Simulation summary

Task: estimate the rev-vdW-DF2//r2SCAN+rVV10 result for the reaction SiH3(NiPr2) → SiH3* + NiPr2* (SiH3(NiPr2) = (diisopropylamino)silane) on clean Ru(0001) (in-plane cell area 1.01 nm²) (remark: r2SCAN+rVV10 missed its lab check on barriers).
Answer: apparent activation energy relative to the separated reactants -2.39 eV